## Cs1 K1 P1 Rb1 (space group P-3m1, #164)
r2SCAN results
net magnetic moment μ: 0.00 μB/atom

## Co2 Cu1 H1 O4 (space group R-3m, #166)
r²SCAN+rVV10 results
net magnetic moment μ: 0.00 μB/atom

## Ac2 P2 Sr1 (space group P4/nmm, #129)
r2SCAN results
net magnetic moment μ: 0.05 μB/atom

## filled skutterudite BaRu₄Sb₁₂
r2SCAN results
net magnetic moment μ: 0.00 μB/atom

## K2LaNpO6 (space group Fm-3m)
r2SCAN results
net magnetic moment μ: 0.00 μB/atom

## CsMgCuC4 (space group I-4m2)
r2SCAN results
net magnetic moment μ: 0.00 μB/atom

## Cs1 F2 Na1 (space group Pna2₁, #33)
r2SCAN results
net magnetic moment μ: 0.00 μB/atom

## Hg1 Ni4 Zr1 (space group F-43m, #216)
r2SCAN results
net magnetic moment μ: 0.00 μB/atom

## Os5 Si1 V3 (space group P3m1, #156)
r2SCAN results
net magnetic moment μ: 0.00 μB/atom

## MnSeO3 (space group P21/c)
r²SCAN+U results
net magnetic moment μ: 0.00 μB/atom

## F5 Li9 Ni2 O4 (space group Immm, #71)
r²SCAN+rVV10 results
net magnetic moment μ: 0.00 μB/atom

## Br4 Cl1 In1 Pb2 (space group I4/mcm, #140)
r²SCAN+rVV10 results
net magnetic moment μ: 0.00 μB/atom

## Ba1 Cd3 K2 (space group P6₃/mmc, #194)
r2SCAN results
net magnetic moment μ: 0.00 μB/atom

## Cu7 O8 (space group R-3m, #166)
r2SCAN results
remark: the magnetic order is undecided
net magnetic moment μ: 0.10 μB/atom

## Ba1 Ge1 Mn1 (space group Amm2, #38)
r2SCAN results
remark: the magnetic order is undecided
net magnetic moment μ: 0.53 μB/atom

## AgInTe2 (space group I-42d)
PBEsol results
net magnetic moment μ: 0.00 μB/atom

## Rb2K2BeAs2 (space group R-3m)
r²SCAN+rVV10 results
net magnetic moment μ: 0.00 μB/atom

## Cs1 Fe1 Sn1 Te3 (space group Fmmm, #69)
r²SCAN+rVV10 results
net magnetic moment μ: 0.00 μB/atom

## Br6 Li3 Mo1 (space group P-62m, #189)
r²SCAN+D4 results
net magnetic moment μ: 0.00 μB/atom

## Pb1 Sb1 (space group Fm-3m, #225)
optB86b-vdW results
net magnetic moment μ: 0.00 μB/atom

## S4 Si1 Zn2 (space group Pc, #7)
PBE results
net magnetic moment μ: 0.00 μB/atom

## Cl6 Co1 Cu1 Tl2 (space group I4/m, #87)
r²SCAN+U results
remark: the magnetic order is undecided
net magnetic moment μ: 0.00 μB/atom

## H6 La2 Rb3 (space group P-3m1, #164)
PBE results
net magnetic moment μ: 0.00 μB/atom

## LiBaP3O9 (space group R3)
r2SCAN results
net magnetic moment μ: 0.00 μB/atom

## Au1 F2 Na1 (space group P6₂22, #180)
HSE06 results
net magnetic moment μ: 0.00 μB/atom

## C4 Cu1 K3 (space group Ibam, #72)
r2SCAN results
net magnetic moment μ: 0.00 μB/atom

## Cd1 Pd2 Sr2 (space group Immm, #71)
r2SCAN results
net magnetic moment μ: 0.00 μB/atom

## Mg1 Rb1 Se3 Si1 (space group Cm, #8)
r²SCAN+rVV10 results
net magnetic moment μ: 0.00 μB/atom

## Ru3As4Te2 (space group P21/c)
r²SCAN+rVV10 results
net magnetic moment μ: 0.00 μB/atom

## Ca1 Ni1 Ru1 (space group Imma, #74)
r2SCAN results
net magnetic moment μ: 0.26 μB/atom

## Ca1 Cu1 Ge2 O6 (space group C2/c, #15)
r2SCAN results
net magnetic moment μ: 0.00 μB/atom

## B2 Bi1 Lu1 O6 (space group P2₁/c, #14)
r2SCAN results
net magnetic moment μ: 0.00 μB/atom